First-principles data

Formula & Symmetry & System & Method & Remark & Result \\
\hline
silicon (Si) & Fd3̄m & ordered alloy with As on 1 of 16 Si sites, neutral Si₁₅As supercell, space group F4̄3m & DFT-r2SCAN & - & mean a-axis lattice parameter in terms of the host cell 5.445 Å; misfit volume per As solute atom with respect to the pure host 0.8 Å^3 \\
germanium (Ge) & - & Sᵢ diffusion, path: the lowest for long-range travel, charge 0 & DFT-HSE06 & the same calculation in r2SCAN missed its lab check & ΔP_min, lowest principal value of the transition-state elastic dipole tensor less the orientational average of the ground-state one (P > 0 for expansion) -2.7 eV; middle eigenvalue of ΔP = P_saddle − ⟨P_ground state⟩, with ⟨ ⟩ the average over orientations (positive for lattice expansion) -1.4 eV; highest principal value of the activation elastic dipole tensor (saddle point minus orientation-averaged ground state, positive for expansion) 8.6 eV \\
gaseous methylhydrazine (MeNHNH2) & - & C atom (bonded to 3 H and N), free molecule & PBEsol ΔSCF on r2SCAN+rVV10 geometries & - & vacuum-referenced C 1s core-level binding energy calibrated against one experimental peak 291.59 eV; C 1s core-level shift with respect to C bound to 4 H atoms in gaseous CH₄ 0.75 eV \\
reaction H2O* + O* → 2 OH* on N-terminated ε-TaN(10-11) & - & - & RPBE//rev-vdW-DF2 & - & energy barrier measured from the isolated adsorbed reactants 0.49 eV \\
the gas-phase reaction InCl2(OMe) → InHCl2 + HCHO & - & - & transition-state theory on ωB97M-V//PBE0-D3(BJ) & not checked against measurements & log10 of the high-pressure-limit rate constant in s⁻¹ at 200 °C -2.7; log10 of the high-pressure-limit rate constant in s⁻¹ at 300 °C 0.0; log10 of the high-pressure-limit rate constant in s⁻¹ at 400 °C 2.0 \\
decomposition of chemisorbed or physisorbed Rh(CH₂CHCH₂)₃ to surface-bound Rh(CH₂CHCH₂)₂(CH₂CHCH) and H on Al/Rh-terminated RhAl(110) & - & - & harmonic transition-state theory on rev-vdW-DF2 & this method missed its lab check on barriers; the barrier may be too low, as DFT didn't follow the whole path & log₁₀ of the forward rate constant kf (s⁻¹) at 200 °C 8.0; log₁₀ of the forward rate constant kf (s⁻¹) at 300 °C 8.9; log₁₀ of the forward rate constant kf (s⁻¹) at 400 °C 9.5; log10 kb (s⁻¹ per site, unit coverages) at 300 °C -5.7; log10 of the reaction probability per gas-surface collision at 300 °C -1.8 \\
gas-phase dissociation BH3(CO)⁺ (rearranged) → BH3⁺ + CO & - & - & ωB97M-V//ωB97X-D3(BJ) & not checked against measurements & dissociation energy D_0 2.37 eV \\
gaseous [VEt4]2 & - & - & PBE0-D3(BJ) & a ground state's spin is unsure; a species has a lower, rearranged form & r_min(V–C), centre to ligand 2.011 Å; longest center-to-ligand V-C distance 2.024 Å; IAO atomic charge at the V centre 1.28 e; net Bader charge on the V center 1.69 e; interatomic distance between the two central atoms 4.804 Å \\
OH-covered a-SiO₂ with 4.1 OH nm⁻² & - & reaction O-H* + Si(nPr)(OMe)3 → O-Si(OMe)3* + C3H8 (first ligand exchange), in-plane supercell area 1.45 nm² & r2SCAN+rVV10 & one patch of a glass that a learned potential made & ZPE shift of the forward reaction barrier, from the adsorbed state -0.12 eV; ΔZPE of the transition state relative to the separated reactants -0.10 eV; ZPE(adsorbed state before reaction) − ZPE(separated reactants) 0.02 eV; ZPE(separated products) − ZPE(separated reactants) 0.03 eV \\
gaseous CoH2(CH2CHCH2)(CO)2 & - & - & ωB97X-D3(BJ) & a species has a lower, rearranged form & permanent electric dipole moment (μ) 1.82 D \\
bare W(110) surface & - & reaction C4H12NSi* + H2O → C4H13NSi + OH* at a full inhibitor layer of bis(dimethylamino)dimethylsilane (bound by SiMe2(NMe2)2 → SiC4H12N* + C2H6N*; 1.3 per nm²), in-plane cell area 1.48 nm² & r2SCAN+rVV10 & this method missed its lab check on layers' densities and losses & reaction energy from the separated reactants to the separated products 1.22 eV; reaction energy from the separated reactants to the separated products, with the surface annealed 1.06 eV \\
gas-phase dissociative ionization e⁻ + PMe2(SMe) → PMe(SMe) + CH3⁺ + 2 e⁻ & - & - & r2SCAN-D4//ωB97X-D3(BJ) & not checked against measurements & thermodynamic threshold energy at 0 K 12.74 eV \\
V_O filled by two H in amorphous In-Zn-O, In:Zn = 1:5 & - & per-site values, averaged & HISS & a learned potential made the glass; not checked against measurements & charge-state transition level (2+/0) under the CBM -0.14 eV; depth of the ε(+2/0) transition level below the CBM, after any downhill hop at each charge -0.16 eV \\
atomic Si adsorbed on Ni/Si-terminated NiSi(010) (axes b < a < c) & - & - & RPBE//rev-vdW-DF2 & the same calculation in rev-vdW-DF2 missed its lab check & ΔE_form (ref. SiH₄(g) and H₂(g)) -0.27 eV \\
Zn substituting for Ti at the (011) twin boundary in C54 TiSi2 & - & 0.88 solute atoms per nm², with a the shortest axis and c the longest & PBEsol + Landauer transport & the same calculation in r2SCAN missed its lab check on pure metals' clean boundaries; may not be converged & added area-specific resistance vs. the undoped boundary 0.403 fΩ m²; specific resistance 1.19 fΩ m²; average electron reflection coefficient 42.0 %; specific Landauer conductance (per unit area) 0.3544 ×10¹⁵ S/m² \\
the gas-phase reaction SiI3OCH(CH2N(CH3)2)(CH3) → CH3N(CH3)CH2CHCH2 + SiI3OH & - & - & r2SCAN-D4//PBE0-D3(BJ) & the same calculation in ωB97M-V missed its lab check on main-group barriers & enthalpy barrier at 298 K for one step 194.8 kJ/mol \\
Mo(110) surface with a 1/2 ML (2×1) oxygen overlayer in threefold sites & - & F atom (bonded to 3 Mo of the surface) of reacted SF6 (split into F3S (on O) and 3 × F (on Mo)), adsorption density 0.89 nm⁻² & RPBE ΔSCF on r2SCAN+rVV10 geometries & not checked against measurements; other products may be lower & ΔEB(F 1s) relative to S-bonded F in SF₆ gas with the surface's pre-adsorption work function added -5.21 eV \\
AlMo₃(210) surface & Pm3̄n & outer planes as cut: Mo/AlMo4/Mo/Al at depths of 0.0/0.6/1.1/1.7 Å & r2SCAN+rVV10//rev-vdW-DF2 & not checked against measurements & surface energy γ (at mid-range chemical potentials) 3.48 J m⁻² \\
O vacancy decorated with 2 H atoms near the amorphous HfO₂/amorphous In₂O₃ interface & - & z = 2.4 Å into amorphous In₂O₃, with z = 0 at interface 1 & DFT-r2SCAN & one site in one model; one charge is only metastable; the glass itself may hold the carrier; the passivant doesn't stay bonded at the defect; a nearby site is lower; a lower state of another sort isn't counted; the same calculation in HSE06 missed its lab check & +4/+2 CTL referenced to the VBM of amorphous In₂O₃ 1.43 eV \\
cobalt monosilicide (CoSi) & P2₁3 & randomly placed Co atoms on Si sites, 12.0 per 100 lattice sites, i.e. 24% of the Si sublattice, ferromagnetic initialization & LDA on PBEsol geometries & - & density of states at the Fermi level 0.92 states/(eV atom) \\
Si₂₈B₆P₄O₇₅ glass (a borophosphosilicate with Si, B and P in the atomic proportions 14:3:2) & - & reaction P-O + NH3 → P-NH2 + H-O of one molecule with one P-O bond, one site selected for low TS energy, d(P–O) = 1.56 Å, ∠P–O–B = 110°, attacked P with 4 O neighbors, leaving O with 1 B and 1 P & PBE0-D3(BJ) on r2SCAN+rVV10 geometries & barely checked against measurements; the glass is a bond-switching model; other bonds change too; probably about 0.2 eV too low, to judge by coupled cluster on molecules; the highest of 2 saddles & activation barrier ΔE‡ referenced to the molecule's most stable precursor state at the bond 1.30 eV \\
Cu3Au-type Ir₃Ta & - & geometry optimized at the r²SCAN level & PBEsol + Boltzmann transport with a constant mean free path & the same calculation in r2SCAN missed its lab check & 295 K ordinary Hall coeff. (low field, − for electrons, + for holes) 0.782 ×10⁻¹⁰ m³/C \\
bare Pt(111) & - & reaction Ru(dmbd)(CO)3 → C9H9O3Ru* + H* (by C-H scission; Ru(dmbd)(CO)3 = tricarbonyl(2,3-dimethylbutadiene)ruthenium), 1.07 nm² cell & r2SCAN+rVV10 & this method missed its lab check on barriers; its electronic state is in doubt; the adsorbed molecule has a nearly broken bond & reaction barrier from the adsorbed state 0.53 eV \\
Si₃N₄/Si(001) & - & model's 11 Si atoms bonded to two N and two Si in the Si in a stack & PBEsol on HSE06 geometries & atoms' shifts narrowly missed their lab check; one small model of the interface; the frozen core made Si's shifts 12% too large in test molecules & mean initial-state Si 2p BE shift vs. the mean line inside the Si 0.81 eV; lowest value of the initial-state Si 2p core-level shift (CLS) with the mean line inside the Si taken as zero 0.53 eV; maximum initial-state Si 2p CLS with respect to the Si-interior average 1.20 eV \\
amorphous HfO₂ film surface with an areal OH density of 6.7/nm² & - & reaction O-H* + Hf(MeCp)2Me(OMe) → O-Hf(MeCp)2(OMe)* + CH4 (Hf(MeCp)2Me(OMe) = methoxo(methyl)bis(methylcyclopentadienyl)hafnium) at a full inhibitor layer of aniline (bound by aniline + OH* → C6H6N* + H2O; 4.2 per nm²), less one molecule per cell,, A = 1.19 nm², P = 10 Pa & transition-state theory on ωB97M-V//r2SCAN+rVV10 & not checked against measurements; a surface atom is drawn up, over an unknown barrier; an unconfirmed saddle; one patch of a glass that a learned potential made; with estimated vibrations & log10 of the forward rate constant from the adsorbed state (s⁻¹) at 250 °C -14.2 \\
YF₃(010) slab & - & reaction Y(CH3)2* + F* + Al(CH3)3(g) → Y(CH3)3* + AlF(CH3)2(g) at a top Y atom (originally bonded to 8 F), 1.66 nm² slab cell & ωB97M-V//r2SCAN+rVV10 & not checked against measurements & reaction energy of the ligand uptake step 1.70 eV \\
the aqueous cleavage of the Si-O bond of Si(OSiH3)2(NH2)-OSiH3 (a cluster model of silicon oxynitride) by acid hydrolysis with H3O⁺ & - & 3 further explicit waters, etchant at 1 mol/L, associative path & LC-ωPBE-D3(BJ)/SMD//B3LYP-D4 & this method missed its lab check & Gibbs free energy of the fourth transition state (Si-O bond cleavage) relative to the separated reactants at 25 °C 29.5 kJ/mol; ΔG of the product complex vs. separated reactants (25 °C) 12.8 kJ/mol \\
CH₃C(C)CH adsorbate on Ru(0001) & - & - & rev-vdW-DF2 & this method missed its lab check & ΔE_form (ref. CH₄(g) and H₂(g)) 2.90 eV \\
amorphous Ga-Zn oxide (Ga:Zn = 1:2) & - & Ga atom (bonded to 4 O; 3.51 Å from the defect) at interstitial H (charge -1; as H on metal; nearest metals Zn at 1.7 Å, Zn at 1.7 Å, Zn at 2.6 Å, Ga at 2.6 Å and Zn at 3.4 Å) & LAK on r2SCAN geometries & such values missed their lab check; a learned potential made the glass; usually not the lowest form at this charge & ⁷¹Ga NMR quadrupolar coupling parameter C_Q -12.7 MHz \\
amorphous indium-zinc oxide (1:3 In:Zn) & - & Zn atom (bonded to 4 O at 1.92 to 2.07 Å), melt-quench model no. 1, without defects & LAK on r2SCAN geometries & such values missed their lab check; a learned potential made the glass & C_Q (e²qQ/h) of ⁶⁷Zn -20.4 MHz \\
zinc cluster (n = 2) on a bare alpha-phase Al₂O₃(0001) substrate & - & most stable configuration found, no reaction with the surface & rev-vdW-DF2 & the same calculation in r2SCAN+rVV10 missed its lab check; may include a change of the surface itself; a much lower form may have been missed; a cluster changed between flat and heaped in this method & energy gain per atom on clustering of isolated adatoms (positive if clustering is favourable) 0.04 eV; energy to remove one atom from the cluster as an isolated adatom 0.08 eV; E_form per atom (vs. bulk metal) 0.75 eV; average binding energy per atom of the supported cluster, free-atom reference (positive = bound) 0.35 eV \\
pseudomorphic Ni film on Ru(0001) & - & - & r2SCAN+rVV10 & this method missed its lab check on wetting & per-atom energy of deposited monolayer 1 relative to the unstrained bulk metal (negative if the film wets the substrate) 0.00 eV; per-atom energy of added monolayer 2 with the unstrained bulk metal as zero 0.21 eV; per-atom energy of added monolayer 3 with the unstrained bulk metal as zero 0.19 eV; change in surface energy on adding the first monolayer, relative to the bulk metal -0.01 J m⁻²; binding energy per atom of the first monolayer relative to free atoms (positive = bound) 4.85 eV; energy per atom to bury the first monolayer beneath the top substrate layer 0.52 eV \\